* SrPt2Zn4(100) (space group P42/mnm): r²SCAN surface energy 1.0 J/m²